DFT results

Q: What does r2SCAN give for CaScPt (Pnma)?
A: The shear modulus μ is 22.7 GPa, the Young's modulus E is 61.4 GPa, the Poisson's ratio ν is 0.35, the density is 6.67 g/cm^3, the bulk modulus under hydrostatic loading is 69.1 GPa and the universal elastic anisotropy index is 0.17.

Task: estimate the r2SCAN result for Heusler LiIrGa2.
Answer: shear modulus μ 42.6 GPa, Young's modulus E 116 GPa, Poisson's ratio ν 0.36, density 10.3 g/cm^3, bulk modulus under hydrostatic loading 142 GPa and universal elastic anisotropy index 7.5

Task: estimate the r2SCAN result for MgZrP2 (R-3m).
Answer: shear modulus μ 54.3 GPa, Young's modulus E 137 GPa, Poisson's ratio ν 0.26, density 3.87 g/cm^3, bulk modulus under hydrostatic loading 93.8 GPa and universal elastic anisotropy index 0.22

Task: estimate the r2SCAN result for Sc6TeSe2S3 (C2/m).
Answer: shear modulus μ 49.4 GPa, Young's modulus E 125 GPa, Poisson's ratio ν 0.27, density 4.55 g/cm^3, bulk modulus under hydrostatic loading 91.1 GPa and universal elastic anisotropy index 1.3

Q: What does r2SCAN give for Ba2IrGe2 (C2/m)?
A: The shear modulus μ is 19.6 GPa, the Young's modulus E is 50.1 GPa, the Poisson's ratio ν is 0.28, the density is 7.04 g/cm^3, the bulk modulus under hydrostatic loading is 35.5 GPa and the universal elastic anisotropy index is 1.3.

Task: estimate the r2SCAN result for CaCu3Ga2Ru2O12 (C2/m).
Answer: shear modulus μ 106 GPa, Young's modulus E 273 GPa, Poisson's ratio ν 0.29, density 6.35 g/cm^3, bulk modulus under hydrostatic loading 214 GPa and universal elastic anisotropy index 0.06

Task: estimate the r2SCAN result for PuIr2Si2 (P4/nmm).
Answer: shear modulus μ 70.7 GPa, Young's modulus E 188 GPa, Poisson's ratio ν 0.33, density 13.5 g/cm^3, bulk modulus under hydrostatic loading 188 GPa and universal elastic anisotropy index 0.00

Task: estimate the r2SCAN result for CaCu2O3 (Cmmm).
Answer: shear modulus μ 53.0 GPa, Young's modulus E 139 GPa, Poisson's ratio ν 0.31, density 5.03 g/cm^3, bulk modulus under hydrostatic loading 99.0 GPa and universal elastic anisotropy index 5.9

Task: estimate the r2SCAN result for Ti3Nb2Rh2 (I4/mmm).
Answer: shear modulus μ 56.8 GPa, Young's modulus E 154 GPa, Poisson's ratio ν 0.36, density 8.00 g/cm^3, bulk modulus under hydrostatic loading 179 GPa and universal elastic anisotropy index 0.38

Task: estimate the r2SCAN+rVV10 result for Sn4TeSe2S (P2/m).
Answer: shear modulus μ 30.9 GPa, Young's modulus E 77.8 GPa, Poisson's ratio ν 0.26, density 6.00 g/cm^3, bulk modulus under hydrostatic loading 53.8 GPa and universal elastic anisotropy index 2.4

Task: estimate the r2SCAN+U result for MgFeTeO6 (P312).
Answer: shear modulus μ 60.2 GPa, Young's modulus E 155 GPa, Poisson's ratio ν 0.29, density 5.08 g/cm^3, bulk modulus under hydrostatic loading 115 GPa and universal elastic anisotropy index 0.41

Task: estimate the r2SCAN+rVV10 result for C9H24Cl2N2O (P-1).
Answer: shear modulus μ 4.5 GPa, Young's modulus E 12.0 GPa, Poisson's ratio ν 0.35, density 1.23 g/cm^3, bulk modulus under hydrostatic loading 12.8 GPa and universal elastic anisotropy index 3.5

Task: estimate the r2SCAN+rVV10 result for La4YSe5 (I4/m).
Answer: shear modulus μ 34.6 GPa, Young's modulus E 90.4 GPa, Poisson's ratio ν 0.31, density 6.35 g/cm^3, bulk modulus under hydrostatic loading 77.8 GPa and universal elastic anisotropy index 3.9

Q: What does r2SCAN+rVV10 give for Sn3TeSe8 (R-3m)?
A: The shear modulus μ is 16.6 GPa, the Young's modulus E is 42.1 GPa, the Poisson's ratio ν is 0.27, the density is 5.72 g/cm^3, the bulk modulus under hydrostatic loading is 24.0 GPa and the universal elastic anisotropy index is 3.7.

Q: What does r2SCAN give for Ca2CuGa3Al4 (P-4m2)?
A: The shear modulus μ is 38.0 GPa, the Young's modulus E is 96.4 GPa, the Poisson's ratio ν is 0.27, the density is 3.98 g/cm^3, the bulk modulus under hydrostatic loading is 68.8 GPa and the universal elastic anisotropy index is 0.16.

Q: What does r2SCAN give for Sr3ZnIn2 (Cmmm)?
A: The shear modulus μ is 12.0 GPa, the Young's modulus E is 31.8 GPa, the Poisson's ratio ν is 0.32, the density is 4.80 g/cm^3, the bulk modulus under hydrostatic loading is 29.4 GPa and the universal elastic anisotropy index is 19.